{"compound": "surface reaction O₂(ad) → 2 O(ad) on Ru(10-15) with coadsorbed C₂H₅ (5.9 nm⁻²)", "system": "1.35 nm² of surface per periodic cell", "method": "harmonic transition-state theory on rev-vdW-DF2", "remark": "this method missed its lab check on clean surfaces' barriers; the layer rearranges into a lower form than its reference; the layer has a lower arrangement that the search missed; the layer rearranges into a higher form than its reference, and a lower one may exist; the search may have missed a lower arrangement of the layer", "base-10 logarithm of the per-site reverse rate constant in s⁻¹ at 300 °C and unit coverages": -17.6}
{"compound": "elementary step N₂* → 2 N* on the Si termination of tetragonal MoSi₂(112) at a precoverage of 9.7 N nm⁻²", "system": "1.24 nm² of surface per periodic cell", "method": "harmonic transition-state theory on rev-vdW-DF2", "remark": "this method missed its lab check on clean surfaces' barriers; the surface itself rearranges; the layer rearranges into a lower form than its reference; the layer has a lower arrangement that the search missed; may include a further rebuilding of the surface", "base-10 logarithm of the per-site reverse rate constant in s⁻¹ at 300 °C and unit coverages": -2.6}